[SevenNet-l3i5 (machine-learned potential)] LaAgSb2 [P4/nmm]: formation energy = -0.76 eV per atom
[LDA] cinnabar mercuric telluride: calculated band gap = 0.35 eV [lab value: HgTe (F-43m): band gap 0.0 eV (300 K)]
[PBEsol] ZnCr2O4 [Fd-3m], +2.4% biaxial strain in the (001) plane, other dimensions held (remark: not the ground state): largest spin moment on one atom = 2.422 μB, energy relative to the unstrained cell = 15.10 meV/atom, mean in-plane stress, positive in tension = 9.430 GPa
[SevenNet-0 (machine-learned potential)] tetragonal ordered W0.75Mo0.25O3 [P4/mmm], (001)-plane biaxial strain: -0.5%: energy relative to the unstrained cell = 1.364 meV/atom, mean in-plane stress, positive in tension = -3.080 GPa